Calculated properties

| formula | system | functional | remark | result |
|---|---|---|---|---|
| TiPdGe/ZnO(0001) stack | - | r²SCAN with HSE06 band edges | this method failed its lab check | n-type Schottky barrier height -0.63 eV; p-type Schottky barrier height 3.13 eV |
| interface between Pt(111) and K-terminated KMgF3(001) (cubic perovskite type) | - | r²SCAN+rVV10 with HSE06 band edges | - | n-type Schottky barrier height 6.40 eV |
| W2B/3C-SiC(110) stack | - | r²SCAN with HSE06 band edges | this method failed its lab check | n-type Schottky barrier height 0.58 eV; p-type Schottky barrier height 1.64 eV |
| interface between Cd(0001) and SrSnO3(001) (orthorhombic perovskite type) | - | r²SCAN+rVV10 with HSE06 band edges | - | n-type Schottky barrier height 0.29 eV |
| Be/GaSb(001) stack | - | r²SCAN with HSE06 band edges | this method failed a lab check: a barrier's change between two contacts on one III–V crystal; this method failed a lab check: a barrier's change between two nitrides or other such compounds on Si or Ge | n-type Schottky barrier height 0.33 eV; p-type Schottky barrier height 0.21 eV |
| interface between amorphous Al0.7Y0.3O0.91N0.39 and 4H-SiC | - | r²SCAN with hybrid band edges | a learned potential made the glass; this method failed a lab check: barrier for electrons | conduction-band offset (Al0.7Y0.3O0.91N0.39 minus 4H-SiC) 0.515 eV |
| Sc3Si5 on Ge(001) | - | r²SCAN with HSE06 band edges | - | n-type Schottky barrier height 0.21 eV; p-type Schottky barrier height 0.44 eV |
| TaPd2/GaN(0001) stack | - | r²SCAN with HSE06 band edges | this method failed its lab check | n-type Schottky barrier height 0.31 eV; p-type Schottky barrier height 2.84 eV |
| tetragonal InGaSb2(100) [zincblende (110)] contacted by tetragonal HfSiS(001) | - | r²SCAN+rVV10 with HSE06 band edges | this method failed a lab check: a barrier's change between two metals on one substrate | n-type Schottky barrier height 0.14 eV; p-type Schottky barrier height -0.03 eV |
| Pnnm CuSe2(010) on P-3m1 Ba3MgNb2O9(0001) | - | r²SCAN+rVV10 with HSE06 band edges | this method failed a lab check: a barrier's change between two metals on one substrate | n-type Schottky barrier height 3.44 eV; p-type Schottky barrier height 0.82 eV |
| orthorhombic Ba3P4(110) contacted by trigonal Ta2C(01-11) | - | r²SCAN+rVV10 with HSE06 band edges | this method failed a lab check: a barrier's change between two metals on one substrate | n-type Schottky barrier height 0.34 eV; p-type Schottky barrier height 0.73 eV |
| monoclinic ZrSe3(001) contacted by cubic TaC(100) | - | r²SCAN+rVV10 with HSE06 band edges | this method failed a lab check: a barrier's change between two metals on one substrate | n-type Schottky barrier height 0.36 eV; p-type Schottky barrier height 0.58 eV |
| Ba/AlGaN2(0001) stack | - | r²SCAN with HSE06 band edges | this method failed its lab check | n-type Schottky barrier height 1.22 eV; p-type Schottky barrier height 2.96 eV |
| P21212 Pd7Se4(100) on P-1 HfZrO4(001) [baddeleyite (001)] | - | r²SCAN+rVV10 with HSE06 band edges | this method failed a lab check: a barrier's change between two metals on one substrate | n-type Schottky barrier height 1.99 eV; p-type Schottky barrier height 3.38 eV |
| amorphous Nb0.9Si0.1O2.45 on 4H-SiC | - | r²SCAN with hybrid band edges | a learned potential made the glass; this method failed a lab check: barrier for electrons | conduction-band offset (Nb0.9Si0.1O2.45 minus 4H-SiC) -0.428 eV |
| orthorhombic perovskite GdGaO3(001) contacted by cubic PtSn2(110) | - | r²SCAN+rVV10 with HSE06 band edges | this method failed a lab check: a barrier's change between two metals on one substrate; 4f levels left out | n-type Schottky barrier height 2.06 eV; p-type Schottky barrier height 3.77 eV |
| (010)-oriented TiSi contact on (110)-oriented silicon, with germanium substituted for silicon at the interface | 1.59×10¹⁴ per cm² | r²SCAN | an idealized interface; this method failed its lab check | electron injection barrier at the contact 0.29 eV; Schottky barrier height to p-type material, φBp 0.49 eV |
| Ti5Si3(0001)/Si0.5Ge0.5(111) interface with P substituted for Ge or Si | 1.88×10¹⁴ per cm² | r²SCAN | another sort of site lies lower; an idealized interface; this method failed its lab check | electron injection barrier at the contact 0.44 eV; Schottky barrier height to p-type material, φBp 0.16 eV |
| ZrMo2 on AlN(000-1) | - | r²SCAN with HSE06 band edges | this method failed its lab check | n-type Schottky barrier height 1.42 eV; p-type Schottky barrier height 4.19 eV |
| interface between Sn(100) and ZnTiO3(10−14) (ilmenite type) | - | r²SCAN+rVV10 with HSE06 band edges | - | n-type Schottky barrier height 0.91 eV |
| tetragonal AgGaS2(101) contacted by B1 NdS(100) | - | r²SCAN+rVV10 with HSE06 band edges | this method failed a lab check: a barrier's change between two metals on one substrate; 4f levels left out | n-type Schottky barrier height 0.79 eV; p-type Schottky barrier height 1.48 eV |
| I4/mmm TaNi2(112) on Fm-3m BaS(100) | - | r²SCAN+rVV10 with HSE06 band edges | this method failed a lab check: a barrier's change between two metals on one substrate | n-type Schottky barrier height 0.43 eV; p-type Schottky barrier height 2.64 eV |
| ZrIr2/In2AsP(001) stack | - | r²SCAN with HSE06 band edges | this method failed its lab check | n-type Schottky barrier height -0.05 eV; p-type Schottky barrier height 0.80 eV |
| BeCu/ZnO(0001) stack | - | r²SCAN with HSE06 band edges | this method failed its lab check | n-type Schottky barrier height -0.95 eV; p-type Schottky barrier height 3.45 eV |
| zircon-type YVO4(100) contacted by hexagonal Zn(0001) | - | r²SCAN+rVV10 with HSE06 band edges | this method failed a lab check: a barrier's change between two metals on one substrate | n-type Schottky barrier height 0.36 eV; p-type Schottky barrier height 4.09 eV |
| ScZn/c-BN(001) stack | - | r²SCAN with HSE06 band edges | this method failed its lab check | n-type Schottky barrier height 3.02 eV; p-type Schottky barrier height 2.76 eV |
| Au2Ga on BeTe(110) | - | r²SCAN with HSE06 band edges | this method failed its lab check | n-type Schottky barrier height 1.77 eV; p-type Schottky barrier height 0.64 eV |
| CuGa2/InGaP2(001) stack | - | r²SCAN with HSE06 band edges | this method failed its lab check | n-type Schottky barrier height 0.91 eV; p-type Schottky barrier height 0.82 eV |
| interface between amorphous Ho0.6Sc0.4O1.5 and 4H-SiC | - | r²SCAN with hybrid band edges | a learned potential made the glass; this method failed a lab check: barrier for electrons; 4f levels left out | conduction-band offset (Ho0.6Sc0.4O1.5 minus 4H-SiC) 0.206 eV |
| interface between Ir(111) and LiTaO3(10−10) (lithium niobate type) | - | r²SCAN+rVV10 with HSE06 band edges | - | n-type Schottky barrier height 1.82 eV |
| Rh2Sn/β-Ga2O3(100) stack | - | r²SCAN with HSE06 band edges | this method failed its lab check | n-type Schottky barrier height 0.47 eV; p-type Schottky barrier height 3.71 eV |
| WSi2(110)–monolayer PtSe2 interface | - | r²SCAN+rVV10 with HSE06 band edges | this method failed a lab check: a barrier's change between two contacts, against spectra | n-type Schottky barrier height 0.883 eV; p-type Schottky barrier height 0.858 eV |